Computed values

| formula | system | theory | remark | total energy relative to the AbBcA BaCcB stacking [meV per unit cell] | perpendicular distance between facing atomic planes of neighbouring layers [Å] |
|---|---|---|---|---|---|
| bilayer of α-In2Se3-type Ga2Te3 (fourfold side up) on α-In2Se3-type Ga2Te3 (fourfold side down) midway between AbBcA BaCcB and AbBcA CbAaC stacking | atomic planes listed from the bottom, A/B/C for anions and a/b/c for cations | r2SCAN+rVV10 | not checked against measurements; a layer's own planes slip at some shifts, so it may keep its form only by symmetry | 19.92 | 3.498 |